Computed values

a-InGaZnO (In:Ga:Zn = 2:1:1), O atom (bonded to 3 In; 3.18 Å from the defect) at interstitial H (charge -1; as H on metal; nearest metals Ga at 1.9 Å, In at 2.0 Å, Zn at 2.5 Å, In at 3.0 Å and In at 3.1 Å) by r2SCAN (remark: such values missed their lab check; a learned potential made the glass; usually not the lowest form at this charge) => ¹⁷O C_Q 4.22 MHz, η (EFG) 0.23
amorphous-phase InGaZnO₄, O atom (bonded to 2 In, 1 Ga and 1 Zn; 2.95 Å from the defect) at an O vacancy (charge +2; the missing O was bonded to 2 In and 2 Ga; nearest metals Ga at 2.2 Å, In at 2.3 Å, Ga at 2.3 Å, In at 2.7 Å and Zn at 3.0 Å) by HSE06 on r2SCAN geometries (remark: such values missed their lab check; a learned potential made the glass; includes a lasting rearrangement of the glass) => ¹⁷O C_Q 1.37 MHz
a-InGaZnO (In:Ga:Zn = 3:1:1), O atom (bonded to 1 In, 1 Ga and 2 Zn; 3.22 Å from the defect) at an O vacancy (charge +2; the missing O was bonded to 2 In, 1 Ga and 1 Zn; nearest metals Zn at 2.1 Å, In at 2.4 Å, Ga at 2.5 Å, In at 2.7 Å and Zn at 3.3 Å) by r2SCAN (remark: such values missed their lab check; a learned potential made the glass; includes a lasting rearrangement of the glass) => ¹⁷O C_Q -1.13 MHz, η (EFG) 0.38
amorphous Ga-Zn oxide (Ga:Zn = 1:1), O atom (of a hydroxyl; neighbours Ga at 1.88 Å (which has 4 O), Zn at 2.07 Å (5 O), Zn at 2.27 Å (5 O); H at 1.001 Å; 1.0 Å from the defect) at interstitial H (charge +1; as a hydroxyl; nearest metals Ga at 2.2 Å, Zn at 2.4 Å, Zn at 2.5 Å, Zn at 2.6 Å and Ga at 2.7 Å) by LAK on r2SCAN geometries (remark: such values missed their lab check; a learned potential made the glass; the sign means little, as η is near 1) => ¹⁷O C_Q 4.99 MHz, η (EFG) 0.91
amorphous-phase Ga₂O₃, O atom (bonded to 3 Ga at 1.82 to 1.91 Å), defect-free quenched configuration #4 by LAK on r2SCAN geometries (remark: such values missed their lab check; a learned potential made the glass) => ¹⁷O C_Q 6.35 MHz
amorphous In-Ga-Zn oxide (In:Ga:Zn = 1:1:2), O atom (bonded to 2 In and 2 Zn; 3.76 Å from the defect) at interstitial H (charge +1; as a hydroxyl; nearest metals Ga at 2.4 Å, Zn at 2.5 Å, Zn at 2.6 Å, Zn at 2.8 Å and Ga at 2.9 Å) by LAK on r2SCAN geometries (remark: such values missed their lab check; a learned potential made the glass) => ¹⁷O C_Q -1.83 MHz
a-InGaZnO (In:Ga:Zn = 4:2:3), O atom (bonded to 1 In, 1 Ga and 1 Zn at 1.84 to 2.09 Å), defect-free quenched configuration #1 by HSE06 on r2SCAN geometries (remark: such values missed their lab check; a learned potential made the glass) => ¹⁷O C_Q 4.46 MHz
a-InGaZnO (In:Ga:Zn = 3:1:2), O atom (bonded to 3 In; 2.73 Å from the defect) at interstitial H (charge -1; as a hydroxyl; nearest metals Zn at 2.3 Å, In at 2.4 Å, In at 2.7 Å, In at 2.8 Å and In at 3.0 Å) by HSE06 on r2SCAN geometries (remark: such values missed their lab check; a learned potential made the glass; metals trap two of the electrons, and in HSE06 such forms are almost never as stable as charge +1; includes a lasting rearrangement of the glass) => ¹⁷O C_Q 5.46 MHz
a-InGaZnO (In:Ga:Zn = 5:1:3), O atom (bonded to 2 In and 2 Zn at 2.00 to 2.18 Å), defect-free quenched configuration #1 by LAK on r2SCAN geometries (remark: such values missed their lab check; a learned potential made the glass) => ¹⁷O C_Q 0.95 MHz
a-InGaZnO (In:Ga:Zn = 2:1:3), O atom (neighbours Zn at 1.92 Å (which has 4 O), Ga at 1.97 Å (5 O), In at 2.06 Å (5 O); 2.42 Å from the defect) at an O vacancy holding one H (charge -1; as H on metal; the missing O was bonded to 2 In and 2 Zn; nearest metals Zn at 1.9 Å, In at 1.9 Å, Zn at 2.3 Å, In at 2.6 Å and Zn at 3.7 Å) by LAK on r2SCAN geometries (remark: such values missed their lab check; a learned potential made the glass; it may ionize in a larger cell; metals trap two of the electrons, and in HSE06 such forms are almost never as stable as charge +1) => ¹⁷O C_Q 4.20 MHz, η (EFG) 0.18
amorphous indium gallium oxide with an atomic In:Ga ratio of 3:1, O atom (bonded to 4 In; 3.26 Å from the defect) at an O vacancy (charge 0; the missing O was bonded to 2 In and 1 Ga; nearest metals Ga at 1.6 Å, In at 2.0 Å, In at 2.2 Å, Ga at 3.0 Å and In at 3.5 Å) by LAK on r2SCAN geometries (remark: such values missed their lab check; a learned potential made the glass) => ¹⁷O C_Q 2.20 MHz
a-InGaZnO (In:Ga:Zn = 2:2:1), O atom (bonded to 3 In and 1 Ga at 1.93 to 2.29 Å), defect-free quenched configuration #1 by r2SCAN (remark: such values missed their lab check; a learned potential made the glass) => ¹⁷O C_Q 3.05 MHz, η (EFG) 0.71
amorphous indium zinc oxide with an atomic In:Zn ratio of 1:1, O atom (bonded to 2 In and 2 Zn; 2.84 Å from the defect) at interstitial H (charge -1; as H on metal; nearest metals Zn at 1.7 Å, In at 1.9 Å, Zn at 2.5 Å, Zn at 3.2 Å and In at 3.3 Å) by r2SCAN (remark: such values missed their lab check; a learned potential made the glass; usually not the lowest form at this charge) => ¹⁷O C_Q 1.02 MHz, η (EFG) 0.88
amorphous indium zinc oxide with an atomic In:Zn ratio of 1:5, O atom (bonded to 2 In and 2 Zn; 3.11 Å from the defect) at an O vacancy (charge +2; the missing O was bonded to 4 Zn; nearest metals Zn at 1.9 Å, Zn at 2.3 Å, Zn at 2.3 Å, Zn at 2.6 Å and Zn at 3.1 Å) by LAK on r2SCAN geometries (remark: such values missed their lab check; a learned potential made the glass; the sign means little, as η is near 1) => ¹⁷O C_Q -2.55 MHz
a-InGaZnO (In:Ga:Zn = 1:2:1), O atom (bonded to 2 In, 1 Ga and 1 Zn at 1.95 to 2.27 Å), defect-free quenched configuration #2 by r2SCAN (remark: such values missed their lab check; a learned potential made the glass; the sign means little, as η is near 1) => ¹⁷O C_Q 1.94 MHz, η (EFG) 0.99
amorphous In-Ga-Zn oxide (In:Ga:Zn = 2:1:2), O atom (bonded to 2 In and 1 Zn; 3.00 Å from the defect) at an O vacancy (charge +2; the missing O was bonded to 1 In, 1 Ga and 1 Zn; nearest metals Zn at 2.3 Å, Ga at 2.7 Å, In at 3.0 Å, In at 3.1 Å and Ga at 3.4 Å) by LAK on r2SCAN geometries (remark: such values missed their lab check; a learned potential made the glass) => ¹⁷O C_Q 5.06 MHz